Pd3Sb (space group I4/mmm) was studied in DFT (r2SCAN), where its ħω_p equals 3.27 eV, its Fermi-surface rms average of vF equals 5.09 ×10⁵ m/s, its ρλ equals 24.7 ×10⁻¹⁶ Ω m², its lowest plasma frequency ωp equals 3.20 eV, its plasma frequency along the direction where it is highest equals 3.40 eV and its figure of merit ρλ along the optimal transport axis equals 23.7 ×10⁻¹⁶ Ω m². Within DFT (r2SCAN), CrTi5N6 (space group C2/m) is found to have a ħω_p of 3.95 eV, a Fermi-surface rms average of vF of 4.20 ×10⁵ m/s, a ρλ of 13.8 ×10⁻¹⁶ Ω m², a lowest plasma frequency ωp of 2.86 eV, a plasma frequency along the direction where it is highest of 4.84 eV and a figure of merit ρλ along the optimal transport axis of 9.48 ×10⁻¹⁶ Ω m². Yb2Cd(BO3)2 (space group #12) was studied in DFT (r2SCAN), where its ħω_p equals 1.03 eV, its Fermi-surface rms average of vF equals 1.17 ×10⁵ m/s, its ρλ equals 132 ×10⁻¹⁶ Ω m², its lowest plasma frequency ωp equals 0.90 eV, its plasma frequency along the direction where it is highest equals 1.18 eV and its figure of merit ρλ along the optimal transport axis equals 115 ×10⁻¹⁶ Ω m². Ca3Zn9Ge2 (calcium zinc germanide) (space group #71) was studied in DFT (r2SCAN), where its ħω_p equals 4.53 eV, its Fermi-surface rms average of vF equals 6.31 ×10⁵ m/s, its ρλ equals 16.1 ×10⁻¹⁶ Ω m², its lowest plasma frequency ωp equals 3.85 eV, its plasma frequency along the direction where it is highest equals 5.52 eV and its figure of merit ρλ along the optimal transport axis equals 11.2 ×10⁻¹⁶ Ω m². AgZn8Ga2 intermetallic (space group #12) was studied in DFT (r2SCAN), where its ħω_p equals 7.62 eV, its Fermi-surface rms average of vF equals 11.6 ×10⁵ m/s, its ρλ equals 10.7 ×10⁻¹⁶ Ω m², its lowest plasma frequency ωp equals 5.65 eV, its plasma frequency along the direction where it is highest equals 8.72 eV and its figure of merit ρλ along the optimal transport axis equals 8.50 ×10⁻¹⁶ Ω m². Ti3Zn2Al4 intermetallic (space group #12) was studied in DFT (r2SCAN), where its ħω_p equals 3.52 eV, its Fermi-surface rms average of vF equals 4.38 ×10⁵ m/s, its ρλ equals 18.3 ×10⁻¹⁶ Ω m², its lowest plasma frequency ωp equals 2.01 eV, its plasma frequency along the direction where it is highest equals 5.34 eV and its figure of merit ρλ along the optimal transport axis equals 8.56 ×10⁻¹⁶ Ω m². Li3Au intermetallic (space group #225) was studied in DFT (r2SCAN), where its ħω_p equals 6.09 eV, its Fermi-surface rms average of vF equals 8.61 ×10⁵ m/s and its ρλ equals 12.5 ×10⁻¹⁶ Ω m². Within DFT (r2SCAN), Cr4Ni15Ga (space group P4/mmm) is found to have a ħω_p of 2.91 eV, a Fermi-surface rms average of vF of 1.88 ×10⁵ m/s, a ρλ of 13.5 ×10⁻¹⁶ Ω m², a lowest plasma frequency ωp of 2.04 eV, a plasma frequency along the direction where it is highest of 3.27 eV and a figure of merit ρλ along the optimal transport axis of 10.8 ×10⁻¹⁶ Ω m². Within DFT (r2SCAN), CoPdPt3 (space group C2/m) is found to have a ħω_p of 4.23 eV, a Fermi-surface rms average of vF of 3.18 ×10⁵ m/s, a ρλ of 10.0 ×10⁻¹⁶ Ω m², a lowest plasma frequency ωp of 2.68 eV, a plasma frequency along the direction where it is highest of 6.06 eV and a figure of merit ρλ along the optimal transport axis of 5.44 ×10⁻¹⁶ Ω m². Within DFT (r2SCAN), Ca2Rh (space group C2/m) is found to have a ħω_p of 3.35 eV, a Fermi-surface rms average of vF of 4.97 ×10⁵ m/s, a ρλ of 22.4 ×10⁻¹⁶ Ω m², a lowest plasma frequency ωp of 2.54 eV, a plasma frequency along the direction where it is highest of 4.23 eV and a figure of merit ρλ along the optimal transport axis of 14.5 ×10⁻¹⁶ Ω m². Within DFT (r2SCAN), CrPd2 intermetallic (space group #62) is found to have a ħω_p of 2.95 eV, a Fermi-surface rms average of vF of 2.19 ×10⁵ m/s, a ρλ of 14.3 ×10⁻¹⁶ Ω m², a lowest plasma frequency ωp of 2.53 eV, a plasma frequency along the direction where it is highest of 3.18 eV and a figure of merit ρλ along the optimal transport axis of 12.7 ×10⁻¹⁶ Ω m². Pd2SnSb (palladium tin antimonide) (space group #57) was studied in DFT (r2SCAN), where its ħω_p equals 5.55 eV, its Fermi-surface rms average of vF equals 8.12 ×10⁵ m/s, its ρλ equals 13.9 ×10⁻¹⁶ Ω m², its lowest plasma frequency ωp equals 5.34 eV, its plasma frequency along the direction where it is highest equals 5.72 eV and its figure of merit ρλ along the optimal transport axis equals 13.0 ×10⁻¹⁶ Ω m². Within DFT (r2SCAN), LaCrB4 (space group Pbam) is found to have a ħω_p of 0.75 eV, a Fermi-surface rms average of vF of 2.18 ×10⁵ m/s, a ρλ of 197 ×10⁻¹⁶ Ω m², a lowest plasma frequency ωp of 0.62 eV, a plasma frequency along the direction where it is highest of 0.83 eV and a figure of merit ρλ along the optimal transport axis of 169 ×10⁻¹⁶ Ω m². PtRhTe3 (space group R-3m) was studied in r2SCAN+rVV10, where its ħω_p equals 4.56 eV, its Fermi-surface rms average of vF equals 6.07 ×10⁵ m/s, its ρλ equals 15.3 ×10⁻¹⁶ Ω m², its lowest plasma frequency ωp equals 3.17 eV, its plasma frequency along the direction where it is highest equals 5.12 eV and its figure of merit ρλ along the optimal transport axis equals 12.2 ×10⁻¹⁶ Ω m². WMo2Ga8 (space group C2/m) was studied in DFT (r2SCAN), where its ħω_p equals 1.07 eV, its Fermi-surface rms average of vF equals 3.22 ×10⁵ m/s, its ρλ equals 152 ×10⁻¹⁶ Ω m², its lowest plasma frequency ωp equals 0.88 eV, its plasma frequency along the direction where it is highest equals 1.22 eV and its figure of merit ρλ along the optimal transport axis equals 123 ×10⁻¹⁶ Ω m². Within DFT (r2SCAN), La3In intermetallic (space group #194) is found to have a ħω_p of 2.79 eV, a Fermi-surface rms average of vF of 2.94 ×10⁵ m/s, a ρλ of 20.7 ×10⁻¹⁶ Ω m², a lowest plasma frequency ωp of 2.11 eV, a plasma frequency along the direction where it is highest of 3.07 eV and a figure of merit ρλ along the optimal transport axis of 17.4 ×10⁻¹⁶ Ω m².